First-principles data

PET-OMAD-S (machine-learned potential) run on YGa2Al3N6 (space group P3m1) finished: volume per atom = 11.9 Å^3/atom
rVV10 run on GeSb2STe3, sheet finished: calculated band gap = 0.24 eV
DFT (PBEsol) run on ZnSiO3 (space group Ibam), -0.5% uniaxial strain along [010] finished: calculated band gap = 3.43 eV
PET-MAD-S 1.6 (machine-learned potential) run on Ba2Li2CS (space group P-6m2) finished: polycrystalline shear modulus in the Voigt-Reuss-Hill approximation = 22.17 GPa, polycrystalline Young's modulus (Hill) = 56.07 GPa, elastic modulus C11 = 70.51 GPa, elastic modulus C12 = 28.85 GPa, elastic modulus C13 = 24.67 GPa, elastic modulus C33 = 61.16 GPa
DFT (PBE) run on CoNi3Al4 (space group R-3m, #166), +3% biaxial strain in the (0001) plane finished: electronic DOS in a window of about ±0.2 eV centered on the Fermi energy = 0.528 states/eV per atom, energy relative to the unstrained structure = 23.55 meV atom⁻¹, mean in-plane normal stress in the tension-positive convention = 9.889 GPa
HSEsol run on SrFeOTe (space group Cmcm, #63) finished: total magnetic moment per atom = 1.00 μB per atom
SevenNet-0 (machine-learned potential) run on Pb2ZrTiO6 (space group Pmm2) (remark: without LO-TO splitting) finished: ω_max(Γ) = 714 cm^-1
PET-OMAD-S (machine-learned potential) run on Cd2SSe (space group P-4m2) finished: bulk modulus B = 55 GPa
PET-OMat-S (machine-learned potential) run on BaCaTi2O6 (space group P4/mmm, #123), +2.4% biaxial strain in the (110) plane finished: energy relative to the unstrained structure = 14.33 meV atom⁻¹, mean in-plane normal stress in the tension-positive convention = 7.402 GPa
PET-OMAD-S (machine-learned potential) run on Si2CGe (space group P-4m2, #115) finished: formation energy per atom = 0.24 eV/atom
r²SCAN+rVV10 run on ordered TiS0.5Se1.5, two-dimensional crystal, on the lattice of Sn2SSe3 finished: electron affinity = 5.37 eV
MACE-MPA-0 (machine-learned potential) run on PdNi2ZnSb4 (space group P2/m, #10), +3% biaxial strain in the (100) plane finished: volume per atom = 20.5 Å^3/atom